With RPBE on r2SCAN+rVV10 geometries, we obtain for a short-circuited SrIrO₃/BaTiO₃/SrIrO₃ (001) capacitor with a tetragonal P4mm film and IrO₂-terminated electrodes (single-domain BaO-terminated slab, 17 cation layers thick, cubic perovskite SrIrO₃ constrained to the slab's in-plane lattice, abrupt contacts) (remark: the same calculation in r2SCAN+rVV10 missed its lab check; a band edge is near the Fermi level in r2SCAN+rVV10, so carriers may spill into the film; includes any change in the interface's bonding) a change in the electron barrier on polarization switching (pointing away from the electrode minus toward it) of 0.72 eV.
With r2SCAN-D4//ωB97X-D3(BJ), we obtain for gas-phase CO⁺ formation via e⁻ + Co(CO)₄ → Co(CO)₃ + CO⁺ + 2e⁻ (remark: not checked against measurements) a thermochemical threshold energy at 0 K of 15.39 eV.